Simulation summary

When NbMnAl [P63/mmc] (opposite spins on successive (11-20) layers) is calculated with HISS, the magnetization M is 0.00 μB per atom.
When Sr3LaRuZnO8 [Amm2] is calculated with HSE06 hybrid DFT, the magnetization M is 0.21 μB per atom.
We ran DFT (PBEsol) on NbCo2Ir [Fm-3m] (lattice fixed to that of NbCo2Al) and found that its magnetization M is 0.48 μB per atom.
When TiMnTe4 [C2/m] is calculated with rev-vdW-DF2, the magnetization M is 0.46 μB per atom.
We ran r²SCAN-L on Fe2InSi [P4/mmm] (lattice fixed to that of Fe2AlSi) and found that its magnetization M is 0.08 μB per atom.
We ran r²SCAN+rVV10 on Hf2TiV2Se10 [P-3m1] and found that its magnetization M is 0.14 μB per atom.
We ran r2SCAN meta-GGA on AgCo4MnSe8 [F-43m] and found that its magnetization M is 0.29 μB per atom.
We ran r2SCAN meta-GGA on Fe5Ga [P4/mmm] and found that its magnetization M is 2.08 μB per atom.
When L12 Fe3Ga [Pm-3m] (-2.25% uniaxial strain along [111], other dimensions held) is calculated with DFT (PBEsol), the magnetization M is 1.69 μB per atom.
When RhCo3Ni2Ga6 [I4/mmm] (+3% (110) biaxial strain) is calculated with HSE06 hybrid DFT, the magnetization M is 0.36 μB per atom.
When URh2Ge2 [I4/mmm] (under uniaxial strain of +2.4% in the [100] direction) is calculated with PBEsol+SOC, the magnetization M is 0.00 μB per atom.
When SrOsF6 [R-3m] (lattice fixed to that of BaOsF6) is calculated with r2SCAN meta-GGA, the magnetization M is 0.25 μB per atom.
When V3S2Se4 [P3m1] (lattice fixed to that of Mo3S2Se4) is calculated with r²SCAN+D3(BJ), the magnetization M is 0.33 μB per atom.
When FeRh2In [Pm-3m] is calculated with DFT-LDA, the magnetization M is 1.04 μB per atom.
We ran TM on TiPt2Al4 [R-3m] and found that its magnetization M is 0.11 μB per atom.
When Pt2Pd3Ni3 [Pmmm] (lattice fixed to that of Fe2Pd3Ni3) is calculated with HISS (remark: doubtful: the cell isn't fully relaxed), the magnetization M is 0.50 μB per atom.
When Fe3Pt4In [Pmmm] (on the lattice of Fe3Pt4Al) is calculated with HSE06 hybrid DFT, the magnetization M is 1.34 μB per atom.
When HfMoSn2Se8 [C2/m] (-2.25% biaxial strain in the (010) plane, other dimensions held) is calculated with rev-vdW-DF2, the magnetization M is 0.00 μB per atom.
We ran DFT (PBEsol) on Nb2MnFeIr2Al2 [P-4m2] (+1.5% biaxial strain in the (001) plane, other dimensions held) and found that its magnetization M is 0.12 μB per atom.
We ran mBEEF on LaMn2GeSi [I4mm] (spins ferromagnetic) and found that its magnetization M is 1.24 μB per atom.
When chromium diarsenide [Pnn2] is calculated with mBJ, the magnetization M is 0.00 μB per atom.
When Mn2CoSi [F-43m] (lattice fixed to that of Mn2CoZn) is calculated with r2SCAN meta-GGA, the magnetization M is 2.19 μB per atom.
We ran B3PW91 on GdTlSe2 [R-3m] and found that its magnetization M is 1.75 μB per atom.
We ran HISS on IrNi3Cu4 [Cmm2] and found that its magnetization M is 0.38 μB per atom.
When Ta2MnPt9 [P4/mmm] is calculated with WC, the magnetization M is 0.41 μB per atom.
When TaWIr3Co3 [Amm2] is calculated with v2-sregTM, the magnetization M is 0.29 μB per atom.
We ran DFT-LDA on VRhAuZn [I-4m2] and found that its magnetization M is 0.29 μB per atom.
When CrAu2Ni [I-4m2] (lattice fixed to that of CrPt2Ni) is calculated with r2SCAN meta-GGA, the magnetization M is 0.00 μB per atom.
We ran r2SCAN meta-GGA on MnPt7 [I4/mmm] and found that its magnetization M is 0.65 μB per atom.
When FeNiPt2 [P-1] is calculated with r2SCAN meta-GGA, the magnetization M is 1.21 μB per atom.
We ran DFT-LDA on RuCo3NiAg3 [P1] (ordered, space group P1, 40% unlike pairs) and found that its magnetization M is 0.73 μB per atom.
We ran TASK on MnGeSe4 [C2/m] (FM spin arrangement) and found that its magnetization M is 0.47 μB per atom.